Calculated properties

Q: What does HSE give for Y7PtBr12 (space group No. 148)?
A: The calculated band gap is 0.52 eV.

Task: estimate the r2SCAN+rVV10 result for C12H20N14Ni (space group P-1).
Answer: electric field gradient Vzz at Ni 4.88 ×10²¹ V/m², quadrupole asymmetry parameter for nickel 0.29, magnitude of e²qQ/h at the Ni site 19.1 MHz and position of the highest-frequency peak in the nickel NQR spectrum 9.69 MHz

Task: estimate the r²SCAN result for NiPtZn2 (space group Pmmn).
Answer: Ni 3d PDOS at EF (states/eV/Ni atom) 0.56, Pt 5d PDOS at EF (states/eV/Pt atom) 0.20 and Zn 3d PDOS at EF (states/eV/Zn atom) 0.009

Q: What does r²SCAN give for CaCuSn3 (space group No. 65)?
A: The width of the hyperbolic frequency range is 0.00 eV and the average interband ε₂ between 800 and 2500 nm is 34.

Task: estimate the r²SCAN result for Ba3Sr2Ca8 (space group No. 12).
Answer: occupation n_5p per Ba atom 6.0 and occupied Ba 5p band centre relative to EF -14.60 eV

Q: What does r2SCAN+rVV10 give for CuAs10 (space group No. 2)?
A: The hull distance is 4 meV per atom, the atomisation energy per atom is 3.15 eV per atom and the volumetric mass density is 5.05 g/cm3.

Q: What does r²SCAN give for Rb3TlOs2O8 (space group No. 164)?
A: The m* of holes parallel to the (001) plane is 26 m₀ and the c-axis hole mass mh,c is 35 m₀.

Task: estimate the r²SCAN result for Zr2RhCu (space group No. 38).
Answer: average volume of zirconium atoms by Bader partitioning 14.8 Å³, average volume of rhodium atoms by Bader partitioning 23.3 Å³ and average volume of copper atoms by Bader partitioning 18.9 Å³

Q: What does r²SCAN give for CaCu3Al5 (space group Cmcm)?
A: The mean Bader charge on calcium atoms is 1.44 e, the mean Bader charge on copper atoms is -2.35 e and the mean Bader charge on aluminum atoms is 1.12 e.

Task: estimate the r2SCAN+rVV10 result for C11H16N4O (space group No. 2).
Answer: mean atomic volume 8.1 Å3/atom

Q: What does r²SCAN give for ZnNb6S8 (space group P-3)?
A: The mean Bader charge on zinc atoms is 0.35 e, the mean Bader charge on niobium atoms is 1.40 e and the mean Bader charge on sulfur atoms is -1.09 e.

Q: What does r²SCAN give for La3Al4Ge6 (space group P-3m1)?
A: The colour parameter L* is 73, the a* is -1, the CIELAB yellow-blue coordinate b* is -2 and the C* value in CIELAB color space is 2.

Task: estimate the r2SCAN+U result for LiCaVF6 (space group P312).
Answer: magnitude of e²qQ/h at the Ca site 1.03 MHz, position of the highest-frequency peak in the calcium NQR spectrum 0.222 MHz, electric field gradient Vzz at V 9.00 ×10²¹ V/m², quadrupole asymmetry parameter for vanadium 0.00, magnitude of e²qQ/h at the V site 11.3 MHz and position of the highest-frequency peak in the vanadium NQR spectrum 2.42 MHz

Task: estimate the r²SCAN result for Sr3Tc2O7 (space group I4/mmm).
Answer: antiferromagnetic-to-paramagnetic transition temperature 615 K, molecular-field ordering temperature 1090 K, Weiss temperature θW -989 K, energy span of the magnon dispersion 222 meV and maximum magnon velocity v_max 88 km/s

Task: estimate the r²SCAN result for Ba2Pd5In4 (space group No. 69).
Answer: mean Bader charge on barium atoms 1.29 e, mean Bader charge on palladium atoms -0.72 e and mean Bader charge on indium atoms 0.25 e

Task: estimate the r²SCAN result for MgPt2Cu (space group P4/mmm).
Answer: density of states at the Fermi level 0.41 per eV per atom

Q: What does r2SCAN+rVV10 give for NaSe2 (space group I-42d)?
A: The average volume of sodium atoms by Bader partitioning is 10.0 Å³ and the average volume of selenium atoms by Bader partitioning is 33.7 Å³.

Task: estimate the r²SCAN result for TlCuCl2F (space group I4/mcm).
Answer: net spin moment 0.00 μB per atom

Q: What does r²SCAN give for CuMoO4-III?
A: The electron DOS effective mass is 5.5 m₀, the 300 K effective density of conduction-band states NC is 3.3e+20 cm⁻³, the separation between the lowest conduction band and the next one of the same spin is 0.03 eV, the hole effective mass is 4.2 m₀, the density-of-states mass md* for holes is 5.5 m₀ and the VB effective density of states at 300 K is 3.3e+20 cm⁻³.

Q: What does HSE give for GaCr2V2S8 (space group Imm2)?
A: The calculated band gap is 1.12 eV.

Q: What does r²SCAN give for Sr2NiRhIn4 (space group No. 38)?
A: The average volume of strontium atoms by Bader partitioning is 19.8 Å³, the average volume of nickel atoms by Bader partitioning is 19.3 Å³, the average volume of rhodium atoms by Bader partitioning is 24.6 Å³ and the average volume of indium atoms by Bader partitioning is 26.8 Å³.

Task: estimate the r²SCAN result for AuGe (space group No. 194).
Answer: formation energy from the elements 0.12 eV per atom

Q: What does r²SCAN give for Y3Pt12Sn (space group No. 123)?
A: The occupation n_4d per Y atom is 2.2, the occupied Y 4d band centre relative to EF is -3.38 eV, the occupation n_5d per Pt atom is 9.0, the occupied Pt 5d band centre relative to EF is -3.10 eV, the occupation n_5s per Sn atom is 1.4 and the occupied Sn 5s band centre relative to EF is -8.09 eV.

Q: What does HSE give for Na2Sn(C2O4)2 (space group C2/c)?
A: The calculated band gap is 4.10 eV.